Pt2Cu3La in P6/mmm, hexagonal, uniaxial strain ∥ [1-100]: -0.8%; PET-OMat-S (machine-learned potential); volume 17 Å3/atom
Cu3BeO4 in Cm, monoclinic; PBE; volume 10 Å3/atom
HfNbTi2O8 in P422, -0.8% biaxial strain in the (100) plane; SevenNet-0 (machine-learned potential) (remark: doubtful: the cells may differ in a second way, such as a distortion that only some of them made, so their differences needn't come from the stated change); volume 11 Å3/atom
CoAl in P63/mmc, spins alternating (11-20) planes; PBEsol; volume 12 Å3/atom